* S migration along the O–Si⁴⁺–O path in a-SiO2 containing an oxygen vacancy under +1.0% strain (around site 126, Si–O–Si angles 162° and 131°): PET-MAD (a learned potential) defect formation energy relative to the atom in c-Si 1.45 eV, reaction energy of the hop -1.10 eV
* O-segregated Σ5(210) GB of Cu (2-fold cell, interstitial position 1): LDA (SIESTA, unrelaxed, minimal basis) specific resistance 0.5619 fΩ m²
* Rn hopping along O-Si⁴⁺-O in amorphous SiO2, model C (around 60: Si-O-Si 131° and 129°): PET-MAD (a learned potential) defect formation energy relative to the atom in c-Si -7.20 eV, reaction energy of the hop 0.00201 eV
* a Σ9(221) grain boundary in Mo, second form: LDA (SIESTA, unrelaxed, minimal basis) specific resistance 0.5488 fΩ m²
* In-on-Si defect in atomic layer 3 (site 2, next to 4 Si atoms) of the Si/amorphous Ti0.50Si0.50 junction, sample 10: a tunnelling model on r2SCAN (VASP, relaxed, spin orbit: False) log10 of the specific contact resistivity in Ω·cm² -9.03
* O jump through the O-Si(IV)-O unit at site 60 (Si-O-Si bond angles 130° and 148°) in model G of amorphous SiO2 subjected to a strain of +3.0%: HSE defect formation energy relative to the atom in c-Si 4.77 eV, reaction energy of the hop -1.43 eV, activation barrier E_a for the diffusion jump 1.73 eV
* B for Si in the film (site 8, with 7 Ti and 1 Si as neighbours) at a contact of amorphous Ti0.50Si0.50 on Si, sample 1: r2SCAN (VASP, relaxed) bulk-to-site segregation energy -0.573 eV, electron SBH shift 0.0557 eV, volume change on adding the dopant -6.39 Å³
* As-for-Si substitution in layer 4 of a-Ti0.33(Si,Ge)0.67/Si0.5Ge0.5 interface sample 4 (site 1, NN: 1 Ge + 3 Si): r²SCAN volume change on adding the dopant 3.40 Å³, remaining energy difference once the dopant is removed 0.00042 eV, residual volume change after dopant removal (absolute value) 0.11 Å³
* (10-15) grain boundary in Ru with interstitial O at site 1: PET-MAD (a learned potential) E_seg per defect -1.84 eV, grain boundary formation energy 0.781 J/m2, grain-boundary free volume 0.427 angstrom
* Se_Si at the a-Ti0.50Si0.50/Si contact (sample 3, plane 2, site 1, neighbours: 1 Ti, 4 Si): r2SCAN (our DFT code, unrelaxed) bulk-to-site segregation energy -0.477 eV, electron SBH shift -0.00253 eV
* oxygen on Fe(110) at +7% strain: r2SCAN (VASP) ΔE_ads(O, θ = 1/4 ML) -3.67 eV, differential O adsorption energy from 1/4 to 1/2 ML -2.72 eV, energy of adsorption of additional oxygen from 1/2 up to 1 monolayer coverage -1.68 eV, surface-normal vibrational wavenumber of O at 1/4 ML 461 cm-1
* substitutional Ga on Ge site 11 (8 Ti and 1 Ge neighbors) in the film of the amorphous Ti0.50Ge0.50/Ge contact (sample 1): a tunnelling model on HSE06+SOC log10 of the specific contact resistivity in Ω·cm² -9.00
* Σ13(510) grain boundary in Cu with C in hole 2 and C in hole 3 and S for its tight atom: PET-MAD (a learned potential) E_seg per defect -0.483 eV, grain boundary formation energy 0.216 J/m2, grain-boundary free volume 1.02 angstrom
* O/Ru(0001) at +1% strain: the mean of r2SCAN and BEEF-vdW ΔE_ads(O, θ = 1/4 ML) -2.93 eV, differential O adsorption energy from 1/4 to 1/2 ML -2.29 eV, energy of adsorption of additional oxygen from 1/2 up to 1 monolayer coverage -1.75 eV, ΔWF at 1/4 ML coverage 0.25 eV, surface-normal vibrational wavenumber of O at 1/4 ML 466 cm-1, ΔE_swap of the top two layers with O adsorbed 0.00 eV/atom
* Al_Si at the a-Ti0.62Si0.38/Si contact (sample 2, plane 1, site 2, neighbours: 3 Ti, 4 Si): r²SCAN volume change on adding the dopant 2.98 Å³, remaining energy difference once the dopant is removed 0.00070 eV, residual volume change after dopant removal (absolute value) 0.19 Å³
* Si diffusion hop via Si³⁺-O-C with C substituted for Si⁴⁺ in model D of the Si(110)/SiO2 interface (across 32, Si-O-Si angle 178°) at a strain of +4.0%: HSE defect formation energy relative to the atom in c-Si 2.48 eV, reaction energy of the hop -1.67 eV
* Σ5(310) Cu grain boundary with S at both interstitial site 1 and the tight substitutional site: r²SCAN E_seg per defect -1.23 eV, grain-boundary free volume 1.86 angstrom
* chemisorbed oxygen on Rh(111): r2SCAN (VASP, free layers: 2, k points: 12, layers: 4) ΔE_ads(O, θ = 1/4 ML) -2.08 eV, ΔWF at 1/4 ML coverage 0.60 eV
* formation of H3Si–SiHCl–SiH3 from SiHCl and H3Si–SiH3 by insertion: CCSD(T) (PySCF, basis: jun-cc-pV(T+d)Z) ΔE‡_ins 27.68 kJ mol⁻¹, reaction energy ΔE -181.28 kJ mol⁻¹, singlet-triplet energy difference of the attacking reactant 141.52 kJ mol⁻¹
* S_Si in the film at the a-Ti0.50Si0.50/Si interface (wide sample 1, site 2, coordination: 3 Ti, 3 Si): r2SCAN (VASP, unrelaxed) bulk-to-site segregation energy -1.66 eV, electron SBH shift -0.0362 eV
* beryllium diffusion via Si¹⁺–O–Si²⁺ in model E of the Si(111)/SiO2 interface (across 14, ∠Si–O–Si = 130°): PET-MAD (a learned potential) defect formation energy relative to the atom in c-Si -0.955 eV, activation barrier E_a for the diffusion jump 0.974 eV
* amorphous SiO2 (structure E, charge -1) with F migrating along O-Si⁴⁺-O around site 37 (Si-O-Si bridge angles 121° and 139°): HSE E_f (relative to the atom in c-Si and the same-charge host) -4.87 eV, reaction energy of the hop 0.612 eV
* P hopping along O-Si⁴⁺-O in amorphous SiO2, model A (around 79: Si-O-Si 137° and 138°): PET-MAD (a learned potential) defect formation energy relative to the atom in c-Si 3.37 eV, reaction energy of the hop 0.047 eV
* a Σ5(210) grain boundary in Cu with C in hole 1 and C in hole 2, in a 2-fold cell: PET-MAD (a learned potential) E_seg per defect -1.18 eV, grain-boundary free volume 0.828 angstrom
* F2(H3C)Si-OSiF3: CCSD(T) (PySCF, jul-cc-pV(D+d)Z) D(Si–O) 6.039 eV, ΔE for the reaction with a CF radical -1.392 eV
* chemisorbed oxygen on Hf(0001): r2SCAN (VASP, free layers: 2, k points: 12, layers: 4, spin orbit: False) ΔE_ads(O, θ = 1/4 ML) -6.55 eV, ΔWF at 1/4 ML coverage -0.36 eV, surface-normal vibrational wavenumber of O at 1/4 ML 462 cm-1
* substitutional Ga at the Ge site with 4 Ti and 2 Si neighbours (site 3) in the amorphous layer of the a-Ti0.33(Si,Ge)0.67/Si0.5Ge0.5 contact (sample 3): PET-MAD (a learned potential, unrelaxed) bulk-to-site segregation energy 0.275 eV
* Cu Σ5(310) GB with S_i (site 1) + O_i (site 2): PET-MAD (a learned potential) E_seg per defect -1.12 eV, grain boundary formation energy -0.84 J/m2, grain-boundary free volume 1.30 angstrom
* B hopping along Si²⁺-O-Si⁴⁺ at a Si(001)/SiO2 interface, model A (across 27: Si-O-Si 161°) at -2.0% strain with charge +1: r2SCAN (CP2K, on a learned potential's structure) E_f (relative to the atom in c-Si and the same-charge host) 2.57 eV, activation barrier E_a for the diffusion jump 0.923 eV
* Σ27(552) grain boundary in Mo with its roomy atom taken out and S for its tight atom: r²SCAN E_seg per defect -2.02 eV, grain-boundary free volume 1.03 angstrom, specific resistance 1.072 fΩ m²
* formation of H3Si–AlCl–PH2 from AlCl and H3Si–PH2 by insertion: ωB97M-V (Psi4, def2-TZVPD, basis: jun-cc-pV(Q+d)Z) dissociation energy of the complex back to reactants 12.57 kJ mol⁻¹, reaction energy ΔE -77.59 kJ mol⁻¹
* arsenic diffusion via Si⁰–Si²⁺–O at the +3.0% strained Si(110)/SiO2 interface (model A, entry 40, d(Si–Si) = 2.33 Å, ∠Si–O–Si = 145°) for charge q = +1: PET-MAD (a learned potential) reaction energy of the hop 0.656 eV, activation barrier E_a for the diffusion jump 1.74 eV